titanium vanadium silicide Ti3V2Si3 (P63/mcm), (0001) surface plane / the study of adsorption in HSE06+D4 (starting from r2SCAN's structures) / adsorption energy of H by HSE06+D4: -1.52 eV / adsorption energy of OH by HSE06+D4: -2.29 eV / adsorption energy of H less that of OH by HSE06+D4: 0.77 eV
AlCdSSb(001) (I212121), slab: large / the study of adsorption in HSE06+D4 (starting from r2SCAN's structures) / adsorption energy of H by HSE06+D4: 0.72 eV